Calculated properties

formula & symmetry & system & method & remark & result & measured \\
\hline
GeNbCSn & Pmm2 & - & PET-OMat-S (machine-learned potential) & doubtful: it relaxed to a cell whose proportions differ from the given one's by over 8%; without LO-TO splitting & top zone-centre optical mode 582 1/cm & - \\
WMoIrCoCu4 & Amm2 & - & DFT-PBEsol & - & average volume per atom 12.7 Å^3/atom & - \\
AgTaO3 & Pm-3m & -2% biaxial strain in the (001) plane & DFT-PBEsol & - & crystal density 9.322 g/cc; mean nearest-neighbour (NN) spacing 2.110 Å; shortest Ag–neighbor distance in the first coordination shell 2.741 Å; maximum distance from Ag to its first-shell neighbors 2.783 Å; εzz (z normal to the (001) plane) 0.993 % & unstrained AgTaO3 (perovskite type): density 9.244 g/cm³ (X-ray cell volume) \\
In3GaSe4 & P3m1 & - & HSE06@PBE & - & calculated Eg 0.95 eV & - \\